VSiP (space group C2/m) by DFT (r2SCAN) (remark: metallic, and in good metals electrons carry most of the heat) → bulk over shear modulus 1.00, longitudinal sound speed 9.17 km/s, transverse sound speed 6.00 km/s, mean sound speed 6.57 km/s, Debye temperature 849 K, minimum lattice thermal conductivity 2.2 W/(m K)
Mg3ZnO4 (space group P4/mmm) by DFT (r2SCAN) → mean Bader basin volume (Mg) 4.5 Å³, mean Bader basin volume (Zn) 8.4 Å³, mean Bader basin volume (O) 13.4 Å³
Tl2PaU2Se6 (space group C2/m) by r2SCAN+rVV10 → mean Bader charge (Tl) 0.58 e, mean Bader charge (Pa) 2.03 e, mean Bader charge (U) 1.84 e, mean Bader charge (Se) -1.14 e
Sc4ON (space group Imma) by DFT (r2SCAN) → magnetisation 0.025 T, spin polarisation at Fermi level 24 %
La2CuZnAl6 (space group P4mm) by DFT (r2SCAN) (remark: metallic, and in good metals electrons carry most of the heat) → electronic thermal conductivity by Wiedemann Franz at 300 K 39 W/(m K), bulk over shear modulus 1.49, longitudinal sound speed 5.73 km/s, transverse sound speed 3.41 km/s, mean sound speed 3.77 km/s, Debye temperature 414 K, minimum lattice thermal conductivity 0.95 W/(m K)
Ag2CuPS4 (space group I-4) by DFT (r2SCAN) → electron mass (in the ab plane) 0.24 m_e, electron mass (along c) 0.27 m_e
NaLaSiO4 (space group Pnma) by r2SCAN shifted to the HSE06 gap → refractive index at long wavelengths 1.75, electronic permittivity 3.08, refractive index at 589 nm 1.78, birefringence at long wavelengths 0.038, birefringence at 589 nm 0.039, Abbe number 52; vs measured: NaLaSiO4 (hexagonal): refractive index = 1.84 (at 589 nm, along c)
Mg2MoPd9 (space group P4/mmm) by DFT (r2SCAN) → formation energy -0.34 eV/atom